DFT results

AgBiO2 (space group P4mm, #99); PBE+D3(BJ); density ρ: 9.525 g/cm3; nearest-neighbor distance averaged over all atoms: 2.293 Å; unit cell dimension a: 4.080 Å; unit-cell edge length c: 3.653 Å; mean distance d_avg of the 4 nearest atoms from the Ag site: 2.342 Å
MgSnBi2 (space group R3m, #160); GGA-PBE; density ρ: 6.066 g/cm3; nearest-neighbor distance averaged over all atoms: 2.902 Å; unit cell dimension a: 4.843 Å; unit-cell edge length c: 22.68 Å; mean distance d_avg of the 4 nearest atoms from the Mg site: 2.875 Å
Al2PAs (space group R3m, #160); GGA-PBE; density ρ: 2.996 g/cm3; nearest-neighbor distance averaged over all atoms: 2.415 Å; unit cell dimension a: 3.971 Å; unit-cell edge length c: 38.92 Å; mean distance d_avg of the 4 nearest atoms from the Al site: 2.433 Å
BP (space group P-6m2); rVV10; density ρ: 2.082 g/cm3; nearest-neighbor distance averaged over all atoms: 1.861 Å; unit cell dimension a: 3.224 Å; unit-cell edge length c: 7.404 Å; minimum distance from B to any other atom: 1.861 Å [expt.: BP (cubic, F-43m): density = 2.9 g/cm³ (298 K)]
MoWB2 (space group I4_1md, #109); GGA-PBE; density ρ: 11.97 g/cm3; nearest-neighbor distance averaged over all atoms: 2.104 Å; unit cell dimension a: 3.134 Å; unit-cell edge length c: 17.02 Å; mean distance d_avg of the 6 nearest atoms from the W site: 2.329 Å
Au2ZnSiSe4 (space group I-4); r²SCAN; density ρ: 7.022 g/cm3; nearest-neighbor distance averaged over all atoms: 2.401 Å; unit cell dimension a: 5.871 Å; unit-cell edge length c: 11.02 Å; mean distance d_avg of the 4 nearest atoms from the Au site: 2.612 Å
BaNi2PAs (space group P4mm, #99), spins alternating (001) planes; GGA-PBE; density ρ: 6.181 g/cm3; nearest-neighbor distance averaged over all atoms: 2.515 Å
PbGe (space group F-43m, #216), +2.25% biaxial strain in the (110) plane; GGA-PBE; density ρ: 6.776 g/cm3; nearest-neighbor distance averaged over all atoms: 2.802 Å; smallest first-neighbour distance of lead: 2.802 Å; maximum distance from Pb to its first-shell neighbors: 2.827 Å; strain component in the direction normal to (110): -1.270 %